NaMgSb [P63mc]; HSE; calculated smallest direct band-gap energy Eg,dir 1.47 eV